According to MS2, Ruddlesden–Popper K2SrTa2O7 has an E_f of -2.87 eV atom⁻¹.
At the DFT-r2SCAN level, tetragonal ordered NaZnSb0.5As0.5 (P-4m2) shows an E_f of -0.32 eV atom⁻¹.
According to DFT-r2SCAN, rhombohedral RuCu3Al3 (R3m) (-1% uniaxial deformation along [11-20]) has a cell volume per atom of 13.3 Å³/atom.
At the SevenNet-l3i5 (machine-learned potential) level, triclinic Ag2CuPO4 (P1) (+1.6% uniaxial deformation along [001]) shows a strain-induced change in total energy of 0.360 meV atom⁻¹ and a uniaxial normal stress (compression negative) of 0.463 GPa.